HSE06 gives orthorhombic KSb3O4Br2 (Amm2, #38) a calculated minimum direct energy gap of 3.14 eV.

HSE06 gives tetragonal InBaLiAs2 (I-4m2, #119) a formation energy of -0.91 eV/atom.

r2SCAN gives hexagonal SnBa3N (P63/mmc, #194) a cell volume per atom of 34.6 Å³ per atom.

HSE06 predicts that trigonal Cu3KS2 (P-3m1, #164) has a formation energy of -0.65 eV/atom.

HSE06 gives orthorhombic Mg3AsN (Cmcm, #63) a calculated band-gap energy of 0.00 eV.

r2SCAN+rVV10 predicts that monoclinic SnCr2S4 (P2/m, #10) has a cell volume per atom of 20.0 Å³ per atom.

PBEsol with the coupling to phonons predicts that tetragonal Al2BaGe2 (I4/mmm, #139) has an electronic heat capacity coefficient γel of 3.05 mJ/(mol K²).

HSE06 gives orthorhombic VK3Te2S2 (Fmm2, #42) a calculated band-gap energy of 1.56 eV.

r2SCAN, for the best-conducting or the mean polarisation predicts that hexagonal BiPbSr (P63/mmc, #194) has an energy of the first plasmon for the polarisation of highest conductivity or averaged over polarisations of 3.68 eV.

HSE06 gives monoclinic NaSbP2O8 (C2/m, #12) a calculated band-gap energy of 4.55 eV.

r2SCAN gives CaCdO2 (P4/mmm) a formation energy of -2.25 eV/atom.

r2SCAN gives monoclinic LuNa3Sb2F12 (Pc, #7) a theoretical density of 5.11 g/cc, a signed distance to the hull of all other phases (positive above) of 41 meV per atom and a cohesive energy of 4.36 eV/atom.

r2SCAN gives tetragonal ZnCaF4 (I4/mcm, #140) a theoretical density of 4.02 g/cc and a cohesive energy of 4.55 eV/atom.

r2SCAN predicts that YbRu2As2 (I4/mmm) has a lowest plasma frequency ωp along any direction of 3.10 eV, a maximum plasma frequency over all directions of 3.99 eV, a √⟨v_F²⟩ of 4.26 10⁵ m/s, a bulk resistivity times mean free path, ρ0λ of 18.2 10⁻¹⁶ Ω m², a best-axis ρλ product of 13.2 10⁻¹⁶ Ω m² and a worst-axis ρλ product of 22.5 10⁻¹⁶ Ω m².

r2SCAN+rVV10 predicts that rhombohedral aluminum carbide (R-3m, #166) has a theoretical density of 2.99 g/cc, a signed distance to the hull of all other phases (positive above) of -225 meV per atom and a cohesive energy of 5.67 eV/atom. In the lab, it shows a density of 2.99 g/cm³ (theoretical density).

PBE predicts that K2Au3Ge5 (Ibam) has a formation energy of -0.17 eV/atom.

r2SCAN predicts that monoclinic NbTiNdO6 (P21/c, #14) has a cell volume per atom of 12.3 Å³ per atom.

HSE06 predicts that TaNbO4Br2 (P21/m) has a calculated minimum direct energy gap of 2.52 eV.

r2SCAN+rVV10 predicts that trigonal Bi2NdLi3 (P-3m1, #164) has a formation energy of -0.84 eV/atom.

r2SCAN predicts that rhombohedral lead metavanadate (R3m, #160) has a theoretical density of 5.90 g/cc, a signed distance to the hull of all other phases (positive above) of 113 meV per atom and a cohesive energy of 5.43 eV/atom. Experiment gives PbV2O6 (Pnma) a density of 5.88 g/cm³.

r2SCAN predicts that tetragonal GaSb2O6 (P42/mnm, #136) has a cell volume per atom of 11.7 Å³ per atom.

r2SCAN+rVV10 gives rock-salt cesium iodide a theoretical density of 3.82 g/cc, a signed distance to the hull of all other phases (positive above) of 41 meV per atom and a cohesive energy of 2.88 eV/atom. In experiments on CsI (Pm-3m), the density is 4.51 g/cm³ (298 K, unactivated) and the cohesive energy is 534 kJ/mol, or 2.77 eV per atom (heats of formation).

r2SCAN+rVV10 gives Na2SrSbH (I4/mcm) an effective hole mass mh* along the direction of largest mass of 2.40 m_e, an energy separation between the highest and second-highest valence bands at the VBM k-point of 0.00 eV, a minimum energy separation to the next conduction band for states near the CBM of 0.00 eV, a minimum energy spacing between the highest and second-highest valence bands near the band edge of 0.00 eV, an energy separation between the CBM and the opposite-spin conduction band edge of 0.00 eV and a depth of the highest opposite-spin valence state below the valence band maximum of 0.00 eV.

r2SCAN fit to orders gives Lu2FeN3 (Immm) (transition: Néel) a Weiss constant from a fit to ordered spin states of -634 K, a spin-wave bandwidth (total-energy mapping method) of 190 meV and a magnon velocity from energy mapping of 83.6 km s⁻¹.

r2SCAN+rVV10 gives BiPtCl (P4/nmm) a formation energy of -0.58 eV/atom.

r2SCAN predicts that CaAlSi (P63/mmc) has a theoretical density of 2.38 g/cc, a cohesive energy of 3.89 eV/atom and a D(EF) of 0.352 per eV per atom.

r2SCAN+rVV10 predicts that AgIn2Te3I (Cm) has a cell volume per atom of 35.5 Å³ per atom.

r2SCAN+rVV10 predicts that VOBr2 (Immm) has an electron density-of-states effective mass of 1.46 m_e, a smallest principal value of the conduction-band effective mass tensor of 0.37 m_e, an electron effective mass in the heaviest direction of 19.08 m_e, an interband spacing to the next-higher band at the electron band edge of 0.14 eV, a hole density-of-states effective mass of 2.11 m_e and a smallest principal effective mass of holes of 1.21 m_e.

r2SCAN+rVV10 predicts that trigonal ZrSeS (P-3m1, #164) has a theoretical density of 4.62 g/cc, a signed distance to the hull of all other phases (positive above) of 6 meV per atom and a cohesive energy of 5.60 eV/atom.

r2SCAN, for the best-conducting or the mean polarisation predicts that hexagonal InPdLu (P-62m, #189) has an energy of the first plasmon for the polarisation of highest conductivity or averaged over polarisations of 6.82 eV.

r2SCAN gives cubic AlAg2Li (Fm-3m, #225) a λep⟨(ħω)²⟩ with the r²SCAN functional of 152 meV² and an α²F-weighted log-average phonon energy from r2SCAN of 15.5 meV.

r2SCAN gives K2Nb2Si3O12 (P213) a formation energy of -2.90 eV/atom.